With DFT (PBEsol), we obtain for the point defect v_Te^{0} in Al2ZnSe3Te [P1, #1] (pure-element reservoirs, 35-atom supercell) a formation energy of 2.50 eV. With r2SCAN+D4, we obtain for the point defect As_Si^{0} (site 2 of 3) in a sheet of SiAs (cell size N_atoms = 36) a work function of 4.04 eV. With r2SCAN meta-GGA, we obtain for the point defect Mo_Ge in α-Ge (on 1 of 54 sublattice sites) a lattice constant a of 5.681 Å, a mean distance from the doped site to its 4 nearest neighbours of 2.494 Å and a change in volume per atom of 0.396 %. Experimentally, Ni2YbB2C (I4/mmm) has a band gap of 0 eV (a metal, no gap). With HSE06 hybrid DFT, we obtain for Ni2YbB2C [I4/mmm, #139] a calculated band gap of 0.00 eV. Calculations on the (110) surface of Ag3Cu7 [P4mm] (5.8 Å film) with r2SCAN meta-GGA yield a surface energy of 1.36 J/m2. Calculations on the point defect O_Cl (site 1 of 2) in VRb2F2Cl4 [C2/m, #12] (on 1 of 16 sublattice sites) with HSE06 hybrid DFT yield a substitution energy of -0.01 eV. Calculations on the point defect Ir_Pt in hexagonal SnPt (on 1 of 16 sublattice sites) with r2SCAN+rVV10 (remark: doubtful: it includes the strain energy of another functional's geometry) yield a substitution energy of 0.53 eV. With HSE06 hybrid DFT, we obtain for the (1 1 0) face of NiYLa2 [P4mm, #99] (film 9.8 angstroms in thickness) (remark: doubtful: it includes the strain energy of another functional's geometry) a surface energy of 0.72 J/m2. Calculations on the point defect Ag_Mg in Pd2YMg [P4/mmm, #123] (on 1 of 8 sublattice sites) with r2SCAN meta-GGA yield a lattice constant a of 3.407 Å, a lattice constant c of 6.441 Å, a mean distance from the doped site to its 8 nearest neighbours of 2.860 Å and a change in volume per atom of -0.165 %. With HISS, we obtain for the (001) surface of Pt5Ni7 [C2/m] (16.4 Å film) (remark: doubtful: the cells may be in different spin or electronic states, so their differences needn't come from the stated change) a work function of 4.74 eV. With r2SCAN+D3(BJ), we obtain for BiPd5Se2 [I4/mmm, #139] a lattice constant a of 4.173 Å, a lattice constant c of 17.20 Å, a density of 9.965 g/cm³, a mean distance to the nearest neighbour of 2.568 Å and a mean spacing of the layers of 8.602 Å. Calculations on Al4NiRu3 [Pmmm, #47] with DFT (PBEsol) yield a density of states within about 0.4 eV of the Fermi level of 0.558 states/eV per atom.